Computed values

With r2SCAN+rVV10, we obtain for a Ge-for-Ta substitution (next to 3 N and 3 O) in gamma-NOTa (substitution level 1/12) (remark: doubtful: it includes the strain energy of another functional's geometry) a substitutional energy of 6.25 eV.
With WC, we obtain for a Ba-for-Sr substitution (site 2 of 2) in monoclinic intermetallic Sr2ZnAl3 [Cm] (substitution level 1/8) (remark: doubtful: it includes the strain energy of another functional's geometry) a substitutional energy of 0.14 eV.
Calculations on a P-for-O substitution in cubic AmO2 (americium oxide) [Fm-3m] (substitution level 1/16) with MS-PBEl (remark: doubtful: it includes the strain energy of another functional's geometry) yield a substitutional energy of 6.82 eV.
With PET-OMat-S (machine-learned potential), we obtain for an In-for-Pt substitution in L12 Pt3Sn [Pm-3m] (substitution level 1/24) a substitutional energy of 0.65 eV.
With PBEsol, we obtain for Te substituting for S (4-fold site) in V3S4 [P63/m] (1 in 16) a substitutional energy of 1.45 eV.
Calculations on a Pt-for-Au substitution in orthorhombic intermetallic AuCu5Zn2 [Pbam] (substitution level 1/4) with HSE06 yield a substitutional energy of -0.87 eV.
With HSE06, we obtain for a Pb-for-In substitution in tetragonal CuInSiTe4 [I-4] (substitution level 1/5) (remark: doubtful: it includes the strain energy of another functional's geometry) a substitutional energy of 1.22 eV.
With r2SCAN, we obtain for a Na-for-Sr substitution in double perovskite AlO6Sr2Ta [Fm-3m] (substitution level 1/8) a substitutional energy of 4.87 eV.
With r2SCAN, we obtain for a Cu-for-Pd substitution (site 1 of 4) in triclinic intermetallic Ti2NbPd8 [P-1] (substitution level 1/24) a substitutional energy of 0.68 eV.
With HSE06, we obtain for a Bi-for-Sb substitution (site 6 of 8) in monoclinic In3AlSb4 (indium aluminum antimonide) [Cm] (substitution level 1/16) (remark: doubtful: it includes the strain energy of another functional's geometry) a substitutional energy of 0.39 eV.
Calculations on Sr substituting for K in KInH [R-3m] (1 in 8) with r2SCAN (remark: doubtful) yield a substitutional energy of 0.08 eV.
Calculations on a Co-for-Pd substitution in hexagonal intermetallic PdAu3 [P6_3/mmc] (substitution level 1/6) with r2SCAN (remark: doubtful) yield a substitutional energy of 0.71 eV.
With r2SCAN+D3(BJ)-ATM, we obtain for a Br-for-Se substitution in tetragonal Cl5Cs2NbSe [I4mm] (substitution level 1/4) a substitutional energy of -0.91 eV.
With PET-OMat-S (machine-learned potential), we obtain for an In-for-Al substitution in orthorhombic Y4AlS3 (yttrium aluminum sulfide) [Cmmm] (substitution level 1/4) a substitutional energy of 0.02 eV.
Calculations on a Cu-for-Zn substitution in tetragonal intermetallic ZrAgZn2 [P4/mmm] (substitution level 1/16) with PET-OMAD-S (machine-learned potential) yield a substitutional energy of 0.37 eV.
Calculations on Sb substituting for Si (3-fold site) in La2CuSi2 [C2/m] (1 in 12) with AM05 (remark: doubtful: it includes the strain energy of another functional's geometry) yield a substitutional energy of 0.02 eV.
With PBEsol+D3(BJ), we obtain for Mg substituting for Zn (site 1 of 2) in Cd4Zn2STe5 [P1] (1 in 6) (remark: doubtful: it includes the strain energy of another functional's geometry) a substitutional energy of -1.22 eV.
With HSE06, we obtain for Ge substituting for C in CdCN2 [R-3m] (1 in 16) (remark: doubtful: it includes the strain energy of another functional's geometry) a substitutional energy of 3.33 eV.
Calculations on a Pd-for-Ni substitution (next to 3 Al, 1 Cu, 3 Ni and 4 Ti) in trigonal intermetallic Ti2Ni3CuAl2 [P3m1] (substitution level 1/12) with r2SCAN+rVV10 yield a substitutional energy of -0.04 eV.
Calculations on a P-for-O substitution in tetragonal MgCdZn2O4 (magnesium cadmium zinc oxide) [I-4] (substitution level 1/16) with PBEsol yield a substitutional energy of 4.80 eV.
Calculations on Sn substituting for Si in orthorhombic BeSiN2 [Pna21] (1 in 8) with PBEsol (remark: doubtful: the cell isn't fully relaxed) yield a substitutional energy of 4.37 eV.
With HSE06, we obtain for a Mn-for-Sc substitution in 3R-CuO2Sc (substitution level 1/13) (remark: doubtful: it includes the strain energy of another functional's geometry) a substitutional energy of 5.16 eV.
With r2SCAN, we obtain for Pb substituting for Ga (next to 2 N) in Ga3NAs2 [C2221] (1 in 12) a substitutional energy of 2.03 eV.
Calculations on an I-for-Te substitution (next to 4 Pb and 2 Sn) in triclinic PbSSnTe [P-1] (substitution level 1/8) with LDA (remark: doubtful: it includes the strain energy of another functional's geometry) yield a substitutional energy of -0.40 eV.
With r2SCAN, we obtain for a Cr-for-Mo substitution in hexagonal intermetallic MoIr3 [P6_3/mmc] (substitution level 1/6) a substitutional energy of 0.92 eV.
Calculations on a W-for-Ti substitution in CGaTi2 MAX phase [P6_3/mmc] (substitution level 1/16) with PBEsol yield a substitutional energy of 0.70 eV.
Calculations on a Pt-for-Pd substitution in tetragonal intermetallic Y2PdAu3Al4 [P-4m2] (substitution level 1/4) with PBEsol yield a substitutional energy of -0.36 eV.
Calculations on a Cd-for-Cu substitution in orthorhombic intermetallic Pt3AgCu2Al2 [Pmmm] (substitution level 1/8) with PBEsol yield a substitutional energy of 0.60 eV.
With MACE-MPA-0 (machine-learned potential), we obtain for a Ge-for-C substitution in AlCNb2 MAX phase (substitution level 1/8) a substitutional energy of 3.65 eV.
With r2SCAN+SOC, we obtain for a Sr-for-Ca substitution (next to 4 Ca and 12 Pt) in monoclinic intermetallic Ca3LaPt8 [Cm] (substitution level 1/9) (remark: doubtful: it includes the strain energy of another functional's geometry) a substitutional energy of 0.31 eV.
With PBEsol, we obtain for a Ni-for-Cu substitution in tetragonal intermetallic HfPt6Cu [P4/mmm] (substitution level 1/4) a substitutional energy of 0.33 eV.
With r2SCAN, we obtain for a Ca-for-La substitution in cubic La2ZnGe (lanthanum zinc germanide) [Fm-3m] (substitution level 1/16) a substitutional energy of 0.20 eV.